[r2SCAN meta-GGA] Co₂PtCu₂ (Cmmm): magnetovolume expansion = 3.20 %, magnetic deformation proxy = 0.63 %